Computed values

compound & case & method & remark & nearest-neighbour Ru–Ir spacing (minimum) [Å] & QTAIM (Bader) atomic charge of the Ru solute [e] & expansion normal to the boundary relative to the clean boundary [Å] \\
\hline
Ru solute at the fcc Ir Σ3 (111)[1-10] STGB (coherent twin) & Ir-site substitution, solute areal density 3.12 nm⁻² & DFT-r2SCAN & the solute's site lies off the boundary plane & 2.71 & 0.35 & -0.02 \\